1. NiYSi in Pnma, (101) surface plane, outermost layer Y, subsurface NiYSi: r2SCAN isotropic part of the surface stress tensor (positive for tension) 1.5 N/m
2. LaHPo in P-6m2, H self-interstitial, in the growth that favours it most: r²SCAN with HSE06 band edges formation energy at the VBM for charge state +1 0.07 eV, formation energy at the VBM for charge state -1 3.28 eV
3. ScBiSe3 in P2_1/m, (10-1) surface plane, outermost layer Se, subsurface Se and Sc, from the bulk band edges: HSE06 electron affinity 4.27 eV
4. ScBiSr2O6 in P2_1/c, Mg-on-Sc substitution: r²SCAN with HSE06 band edges (remark: further charges may be stable) (0/-1) acceptor level above the valence band 0.86 eV, (0/-1) acceptor level below the conduction band 2.85 eV
5. LaSO4Cl in P2_1/c, (11-2) surface plane, outermost layer O, subsurface O, from the bulk band edges: HSE06 electron affinity 2.29 eV
6. Hf3N4 in C2/m, Li in an interstitial position, in the growth that favours it most: r²SCAN with HSE06 band edges defect formation energy E^f for a mid-gap Fermi level -0.74 eV
7. Cu2InBSe4 in I-4, Be on B's site: r²SCAN with HSE06 band edges number of unpaired electrons in the 0 charge state 1, number of unpaired electrons in the -1 charge state 0.00
8. Cu0.1Ag0.9GaTe2 in I-42d, random-alloy phase: HSE06 calculated Eg (with SOC) 1.06 eV, calculated bowing constant of the band gap 0.24 eV
9. ferroelectric LiNbO3 in R3c, interstitial O: r²SCAN with HSE06 band edges (remark: further charges may be stable) (+2/+1) double donor level above the valence band 1.51 eV, (+2/+1) double donor level below the conduction band 3.52 eV, (+1/0) donor level above the valence band 1.75 eV, (+1/0) donor level below the conduction band 3.28 eV, (0/-2) transition level above the valence band 2.78 eV, (0/-2) transition level below the conduction band 2.25 eV
10. cubic SrTiO3 in Pm-3m, Hf on Sr's site, in the growth that favours it most: r²SCAN with HSE06 band edges (remark: further charges may be stable; The perfect crystal gains by a distortion that a defect or a carrier set off in another calculation, so it is probably unstable at 0 K, and these numbers are for the undistorted form) defect formation energy E^f for a mid-gap Fermi level -1.97 eV
11. Ni0.25Zn0.75WO4 in P2/c, random-alloy phase: r²SCAN+U mean absolute spin magnetic moment within Ni atomic spheres 1.71 μ_B
12. pyrite-type ZnS2, (110) surface plane, outermost layer S, subsurface Zn2S2, from the bulk band edges: r2SCAN electron affinity 3.66 eV